DFT results

formula & case & functional & remark & standard Gibbs energy change at 25 °C [kJ/mol] \\
\hline
aqueous conversion of [Mn(C3H2O4)2(H2O)2]²⁻ (octahedral, sextet, ligand bound by 4 carboxyl O) to [Mn(C3H2O4)2]²⁻ (tetrahedral, sextet, ligand bound by 4 carboxyl O) & balanced by liquid water; ligand, in any protonation state: malonate & PBE0-D3(BJ)/SMD//B3LYP-D4 with no outer waters & not checked against measurements & 6.9 \\